Mn2Co in Fmmm by r2SCAN -> electronic density of states near the Fermi level (within about 0.2 eV) 1.141 states/eV per atom, average band velocity magnitude at EF 2.867 10⁵ m/s, spin polarisation of the electronic states near the Fermi level 42.99 %, maximum site-projected spin moment 1.814 μB
Mg2Pb in Fm-3m, +0.75% biaxial strain in the (001) plane by PBEsol (remark: doubtful: the k-mesh, or the interpolation on it, may be too coarse) -> electronic density of states near the Fermi level (within about 0.2 eV) 0.111 states/eV per atom
fcc platinum by PBE -> electronic density of states near the Fermi level (within about 0.2 eV) 1.908 states/eV per atom, average band velocity magnitude at EF 4.035 10⁵ m/s, Hill shear modulus 53.18 GPa, Young's modulus (Voigt–Reuss–Hill average) 148.8 GPa, elastic stiffness coefficient c11 301.6 GPa, elastic stiffness coefficient c12 218.4 GPa; vs observed: shear modulus = 62 GPa, Young's modulus = 168 GPa (fcc), C11 = 346.7 GPa (cubic, single crystal), C12 = 251 GPa (fcc)
PtMnTe2 in #51, uniaxial strain ∥ [100]: -1% by r2SCAN (remark: doubtful: it relaxed to a cell whose proportions differ from the given one's by over 8%) -> electronic density of states near the Fermi level (within about 0.2 eV) 0.559 states/eV per atom, spin polarisation of the electronic states near the Fermi level -14.92 %, maximum site-projected spin moment 4.190 μB, ΔE vs. the undeformed cell 0.199 meV per atom, σ (uniaxial, tension positive) -0.217 GPa
Sn2N2S in #71 by revPBE (remark: doubtful) -> electronic density of states near the Fermi level (within about 0.2 eV) 0.034 states/eV per atom
cadmium monoantimonide in #216 by PBE -> electronic density of states near the Fermi level (within about 0.2 eV) 0.862 states/eV per atom, average band velocity magnitude at EF 5.753 10⁵ m/s, ΔE (vs. Pbca phase) 219.8 meV per atom
Ta3C2 in #194 by vdW-DF-cx -> electronic density of states near the Fermi level (within about 0.2 eV) 0.575 states/eV per atom
SrGaSO2 in P4/mmm by LDA -> electronic density of states near the Fermi level (within about 0.2 eV) 0.946 states/eV per atom